Computed values

Q: What does HSE06 + SOC give for SnBa<sub>3</sub>P<sub>3</sub> (P2<sub>1</sub>/c)?
A: The intrinsic electrical conductivity divided by the relaxation time at 600 K is 1.3e-05 ×10¹⁸ per Ω m s.

Q: What does HSE06 + SOC give for holes in Ba2Ni3O8 (C2/m)?
A: The 900 K Seebeck coefficient when doped to 1e+18 carriers per cubic centimeter is 813 μV/K, the 900 K Seebeck coefficient when doped to 1e+19 carriers per cubic centimeter is 614 μV/K, the 900 K Seebeck coefficient when doped to 1e+20 carriers per cubic centimeter is 416 μV/K and the 900 K Seebeck coefficient when doped to 1e+21 carriers per cubic centimeter is 219 μV/K.

Q: What does r²SCAN + SOC give for Pt<sub>3</sub>Ni<sub>8</sub>Nb (P3m1)?
A: The magnetocrystalline anisotropy K is 2.07 MJ/m³, the MAE is 0.24 meV per magnetic atom, the magnetic anisotropy field H<sub>K</sub> is 14 T, the magnetic hardness parameter κ is 4.29 and the upper limit of the energy product is 28 kJ/m³.

Task: estimate the r²SCAN + SOC result for IrMnYGe<sub>2</sub> (I-4m2).
Answer: MAE 0.98 meV per magnetic atom